Computed values

According to r2SCAN+rVV10, NaLiTi<sub>2</sub>S<sub>4</sub> (P2/m) (1 + 1 superlattice) has a cell volume per atom of 16.9 Å3/atom.